First-principles data

tetragonal Mg₂CdHg₅S₈ (space group I-42m, #121) / vdW-DF2 / formation energy referenced to the P-4m2 phases of MgCd₃S₄ and MgHg₃S₄ 1.303 meV/atom